cubic SiC₇ (P4̄3m, #215) / r²SCAN / formation energy per atom: 0.52 eV per atom
monoclinic AlCrV₂O₈ (C2/m, #12) / r2SCAN+U (remark: without LO-TO splitting) / ω_max(Γ): 976 1/cm
Nb3W2S10 (P-3m1) / r²SCAN / calculated band gap: 0.00 eV
triclinic LiMg₁₁HgAu₅Al₆O₂₄ (P1̄, #2), gap: HSE06, wavelength: 589, thickness: 500 / r2SCAN with spin-orbit coupling, by independent particles and with the shift to HSE06's gap, at long wavelengths / independent-particle refractive index with SOC in the long-wavelength limit: 2.28 / long-wavelength birefringence in the independent-particle approximation with spin-orbit coupling: 0.351